Simulation summary

- Fr₅CuO₂Te (#123): HISS calculated smallest direct gap 1.939 eV
- orthorhombic silicon disulfide, -2.25% axial strain in the [010] direction: HSE06+D3(BJ) calculated smallest direct gap 4.209 eV
- Ag₂TlBiI₄Br₂ (#1): HSE06 calculated smallest direct gap 2.982 eV
- MgHgS₂ (#26): GW (G0W0@r2SCAN) calculated smallest direct gap 2.419 eV